Nb3Au [P4/mmm], (001) surface
functional: DFT-r2SCAN
Ead (intact H2O, r2SCAN): -0.71 eV

GaBe2HgCuTe5 [C222_1], H in an interstitial position
functional: the study of a defect (r2SCAN+rVV10, against HSE06's band edges)
defect formation energy at mid-gap under the most favorable growth conditions: 1.73 eV

Cd3WV2Ti2 [P4/mmm]
functional: DFT-r2SCAN
computed band gap: 0.0 eV

BAs [P6_3mc]
functional: r2SCAN+rVV10
net magnetic moment μ: 0.0 μ_B/atom